{"formula": "amorphous Ga-Zn-O with Ga:Zn = 2:1", "case": "Ga atom (bonded to 4 O; 3.57 Å from the defect) at an O vacancy holding one H (charge +1; as H on metal; the missing O was bonded to 2 Ga and 1 Zn; nearest metals Ga at 1.7 Å, Zn at 1.8 Å, Ga at 3.0 Å, Zn at 3.3 Å and Ga at 3.5 Å)", "xc": "DFT-r2SCAN", "remark": "not checked against measurements; a learned potential made the glass; without the cell's charged background, about 0.2 eV higher per unit of positive charge; with the core hole its sign may differ", "Ga 1s XPS binding energy shift (initial-state approximation) referenced to the mean of all Ga sites in the defect-free film [eV]": -0.28, "initial-state Ga 1s core-level binding energy shift relative to the same atom in the defect-free structure [eV]": -0.08}